DFT results

crystal; symmetry; system; theory; remark; formation enthalpy [eV]
LaCuOTe; P4/nmm; neutral La vacancy, 32-atom cell, from the pure elements; DFT-HSE06; doubtful: it includes the strain energy of another functional's geometry; 8.38
Ba-Mg-Zn-Ga compound Ba2MgZn3Ga4; P-4m2, #115; point defect V_Ga× (site 1 of 3), 30 atoms per supercell, pure elements as reference; PET-MAD-S 1.6 (machine-learned potential); -; 0.91
Y6As2SbBi3; P-1, #2; point defect Sb_As×, 36 atoms per supercell, pure elements as reference; DFT-r2SCAN; -; 0.78
Ba-Pt-Ga compound Ba2PtGa; R3m, #160; point defect V_Pt×, 28 atoms per supercell, pure elements as reference; DFT-HSE06; doubtful: it includes the strain energy of another functional's geometry; 2.46
Sr2YAsO6; R-3; neutral Li interstitial, 30-atom cell, from the pure elements; r2SCAN+D3(BJ); -; 2.32
Al4NPAs2; Pmm2, #25; point defect V_As×, 32 atoms per supercell, pure elements as reference; DFT-HSE06; doubtful: it includes the strain energy of another functional's geometry; 3.09
zirconium antimonide Zr5Sb3; P63/mcm, #193; point defect Sb_Zr× (5-fold site), 48-atom supercell, Sb-rich conditions; DFT-r2SCAN; -; -1.83
GeSi5; P63mc, #186; point defect Ge_Si× (site 2 of 5), 48-atom supercell, Ge-rich conditions; DFT-PBEsol; doubtful; 0.07
Sc2Mg3SiO8; Cm, #8; point defect V_Mg× (site 2 of 3), 28 atoms per supercell, pure elements as reference; DFT-r2SCAN; -; 9.14
lithium beryllium arsenide LiBeAs; P63mc, #186; point defect V_As×, 72 atoms per supercell, pure elements as reference; DFT-HSE06; doubtful: it includes the strain energy of another functional's geometry; 4.49
Zn4Cd2S5Se; Cm, #8; point defect Li_i×, 36 atoms per supercell, pure elements as reference; DFT-HSE06; doubtful: it includes the strain energy of another functional's geometry; 0.31
Pd-Cu compound PdCu4; C2/m, #12; point defect V_Pd×, 30-atom supercell, Pd-rich conditions; DFT-PBEsol; -; 1.61